Computed values

## NpSe<sub>2</sub>Cl<sub>2</sub> in C2/m, #12
r²SCAN+rVV10 results
bulk modulus: 20 GPa

## SrRhPtGa<sub>2</sub> in P4/nmm, #129
DFT-r2SCAN results
bulk modulus: 106 GPa

## Y<sub>4</sub>PS<sub>3</sub> in I4/mmm, #139
DFT-r2SCAN results
bulk modulus: 96 GPa

## Sr3La3MgTe8 in R-3m
r²SCAN+rVV10 results
bulk modulus: 41 GPa

## La<sub>2</sub>FeRhGe<sub>4</sub> in Amm2, #38
DFT-r2SCAN results
bulk modulus: 94 GPa

## Ni<sub>2</sub>InGe in P2<sub>1</sub>/m, #11
DFT-r2SCAN results
bulk modulus: 124 GPa

## V<sub>2</sub>Mo<sub>2</sub>Cr in Cmcm, #63
DFT-r2SCAN results
bulk modulus: 187 GPa

## RbGeB<sub>3</sub>O<sub>7</sub> in Pna2<sub>1</sub>, #33
DFT-r2SCAN results
bulk modulus: 34 GPa

## AgIn(BF<sub>4</sub>)<sub>2</sub> in P-3, #147
DFT-r2SCAN results
bulk modulus: 12 GPa

## NiAlGe in F-43m, #216
DFT-r2SCAN results
bulk modulus: 137 GPa

## ZrTiSi<sub>2</sub>Se<sub>2</sub> in P4mm, #99
DFT-r2SCAN results
bulk modulus: 54 GPa

## C<sub>7</sub>H<sub>6</sub>Cl<sub>2</sub>O<sub>3</sub>S in P-1, #2
r²SCAN+rVV10 results
bulk modulus: 14 GPa

## NiCd in Fd-3m, #227
DFT-r2SCAN results
bulk modulus: 106 GPa

## La<sub>5</sub>AgAu<sub>4</sub> in P4/mmm, #123
DFT-r2SCAN results
bulk modulus: 68 GPa

## MgMnP<sub>2</sub>O<sub>7</sub> in C2, #5
r²SCAN+U results
bulk modulus: 126 GPa

## Ti<sub>3</sub>FeAl<sub>3</sub>Si<sub>2</sub> in P-62m, #189
DFT-r2SCAN results
bulk modulus: 132 GPa

## Sc<sub>2</sub>SbS in R3m, #160
DFT-r2SCAN results
bulk modulus: 81 GPa

## YNbRh<sub>2</sub>Sb<sub>2</sub> in Pmn2<sub>1</sub>, #31
DFT-r2SCAN results
bulk modulus: 129 GPa

## Y3AlTe6 in Cmc21
r²SCAN+rVV10 results
bulk modulus: 46 GPa

## YMgRh<sub>4</sub> in F-43m, #216
DFT-r2SCAN results
bulk modulus: 167 GPa

## NbMnRuGa in F-43m, #216
DFT-r2SCAN results
bulk modulus: 177 GPa

## La3BiSb2 in Immm
r²SCAN+rVV10 results
bulk modulus: 56 GPa

## B1 yttrium monophosphide
DFT-r2SCAN results
bulk modulus: 90 GPa

## Sc<sub>4</sub>SiAsTe<sub>2</sub> in P2/m, #10
DFT-r2SCAN results
bulk modulus: 76 GPa

## NaTiSe<sub>2</sub> in R-3m, #166
DFT-r2SCAN results
bulk modulus: 52 GPa

## La<sub>3</sub>RhPt<sub>2</sub>In<sub>3</sub> in P-62m, #189
DFT-r2SCAN results
bulk modulus: 91 GPa

## Nb5Mo4Ru in P4/mmm
DFT-r2SCAN results
bulk modulus: 230 GPa

## YFe6Ge6 in P6/mmm
DFT-r2SCAN results
bulk modulus: 128 GPa

## Ba<sub>3</sub>Au<sub>2</sub>Zn<sub>4</sub> in C2/m, #12
DFT-r2SCAN results
bulk modulus: 39 GPa

## RbIrCdH6 in P312
DFT-r2SCAN results
bulk modulus: 34 GPa

## Sc7Cu2Te2 in Imm2
DFT-r2SCAN results
bulk modulus: 74 GPa

## BaSrCa<sub>2</sub>Au<sub>4</sub> in R-3m, #166
DFT-r2SCAN results
bulk modulus: 33 GPa